Calculated properties

We ran r2SCAN+D3(BJ) on a sheet of InGaS2 in P-3m1 (4 layers) and found that its ionization potential (IP) is 5.95 eV.
We ran DFT-PBEsol on ordered Hf0.5Ti0.5O2(001) surface in No. 13 (7.7 Å thick) and found that its ionization potential (IP) is 6.14 eV.
When a (010)-oriented slab of AlBN2 (around 10 Å in thickness, indices relative to the ordered structure's axes) is calculated with PBE+D4, the ionization potential (IP) is 5.23 eV.
We ran DFT (LDA) on Ge2PbSi(11-20) surface in No. 156 (8.3 Å thick) and found that its ionization potential (IP) is 4.77 eV.
We ran HSE06+D3(BJ) on Nb2S5(100) surface in No. 5 (15.6 Å thick) and found that its ionization potential (IP) is 6.89 eV.
When wurtzite AlAs(10-10) surface in No. 186 (10.4 Å thick) is calculated with DFT-PBE, the ionization potential (IP) is 5.23 eV. Measurements on AlAs (F-43m) find an ionisation energy of 6 eV.
We ran PBE0@PBE on ordered AlAs0.5Sb0.5(11-20) surface in No. 160 (4.2 Å thick) and found that its ionization potential (IP) is 6.12 eV.
We ran BLYP on GeHfO4(100) surface in No. 65 (13.2 Å thick) and found that its ionization potential (IP) is 7.72 eV.
When double perovskite AgCs2F6In(110) surface (6.4 Å thick) is calculated with PBE+D3, the ionization potential (IP) is 6.07 eV.
When ordered Cd0.2Hg0.8S(11-20) surface in No. 160 (6.2 Å thick) is calculated with DFT-PBEsol, the ionization potential (IP) is 5.58 eV.
When an atomically thin sheet of SSeW in No. 12 (4-layer) is calculated with HSE06@PBE, the ionization potential (IP) is 5.11 eV.
When diamond cubic Si(111) surface in No. 227 (12.6 Å thick hydrogen-passivated film) is calculated with DFT-HSE06, the ionization potential (IP) is 5.17 eV.
When a (10-10) film of ZnO (about 11 Å thick) is calculated with PBE0@PBE, the ionization potential (IP) is 7.77 eV.
We ran DFT-PBE on the (110) surface of α-Sn in Fd-3m (11.8 Å film, hydrogen-capped) and found that its ionization potential (IP) is 4.54 eV.
When Ag2Br3Li(010) surface in No. 65 (8.4 Å thick) is calculated with DFT-HSE06, the ionization potential (IP) is 5.78 eV.
We ran DFT-PBEsol on AlAsInP(11-20) surface in No. 160 (4.1 Å thick) and found that its ionization potential (IP) is 5.58 eV.
We ran DFT-PBEsol on a sheet of ZrSnS4 in P2/m (1 layer) and found that its ionization potential (IP) is 6.50 eV.
When ordered Mg0.5Zn0.5O(11-20) surface in No. 156 (6.6 Å thick) is calculated with PBEsol+D3, the ionization potential (IP) is 5.62 eV.
We ran revPBE+D3(BJ) on Li2N2Sn(11-20) surface in No. 164 (4.9 Å thick) and found that its ionization potential (IP) is 4.13 eV.
We ran DFT-PBE on a sheet of Ga2TeSe (remark: doubtful) and found that its ionization potential (IP) is 5.57 eV.
We ran DFT-r2SCAN on a vanadium-for-Zr substitution (next to 4 S and 4 Se) in a sheet of S2SeZr (1 out of 8) (remark: doubtful) and found that its ionization potential (IP) is 5.90 eV.
When 3C-CSi(110) surface in No. 216 (15.4 Å thick hydrogen-passivated film) is calculated with DFT-PBE, the ionization potential (IP) is 5.06 eV.
When an atomically thin sheet of ordered SnS1.5Se0.5 in No. 8 (2-layer) is calculated with HSE06@PBE (remark: doubtful), the ionization potential (IP) is 6.63 eV.
When an atomically thin sheet of InS in No. 194 (4-layer) is calculated with optB86b-vdW, the ionization potential (IP) is 6.05 eV.
When C3Ga3Sc(11-20) surface in No. 187 (6.9 Å thick) is calculated with DFT-PBEsol, the ionization potential (IP) is 3.81 eV.
We ran PBE0@PBE on As2BaGa2(010) surface in No. 14 (5.1 Å thick) and found that its ionization potential (IP) is 4.07 eV.
When ordered In0.5Ga0.5P(100) surface in No. 31 (8.0 Å thick) is calculated with DFT-PBEsol, the ionization potential (IP) is 5.46 eV.
We ran rev-vdW-DF2 on an atomically thin sheet of orthorhombic ITl (2-layer) and found that its ionization potential (IP) is 5.28 eV. Measurements on ITl (Cmcm) find an ionisation energy of 5.6 eV (photoelectric emission).
We ran DFT-PBEsol on H4K2Pt(100) surface in No. 139 (11.4 Å thick) and found that its ionization potential (IP) is 4.93 eV.
We ran DFT-PBE on the (010) surface of GaAlSe3 in Cc (6.8 Å film) and found that its ionization potential (IP) is 5.69 eV.
We ran HSE06@PBE on an atomically thin sheet of MoSeTe in No. 164 (3-layer) (remark: doubtful) and found that its ionization potential (IP) is 5.08 eV.
When a sheet of Sb3Ga3Se6TeS2 is calculated with DFT-PBEsol (remark: doubtful), the ionization potential (IP) is 4.94 eV.